First-principles data

We ran rev-vdW-DF2 on solid Nb4Cl16F4 (molecular crystal, space group P-1, 1 formula unit per primitive cell) and found that its average niobium–chlorine bond length is 2.293 Å, its average niobium–fluorine bond length is 2.095 Å, its shortest Cl···Cl contact between neighboring molecules is 3.45 Å, its closest intermolecular Cl···F contact is 4.10 Å and its closest intermolecular Nb···Cl contact is 4.37 Å.